Computed values

[Hf(C3H4O3)(OH)2(H2O)3] in aqueous solution (pentagonal bipyramidal, singlet, ligand bound by 1 alcohol O and 1 carboxyl O; ligand, in any protonation state: L-lactate) was studied in B3LYP-D4/C-PCM with 12 explicit outer waters, where its mean bond length from Hf to the ligand's alcohol O equals 2.102 Å, its mean hafnium–carboxyl oxygen bond length equals 2.205 angstrom, its d_avg(Hf–OH) equals 2.109 angstrom, its average Hf–Ow bond distance equals 2.241 angstrom, its number of hydrogen bonds donated to outer-sphere water molecules equals 8 and its number of hydrogen bonds accepted from outer-sphere water molecules equals 8.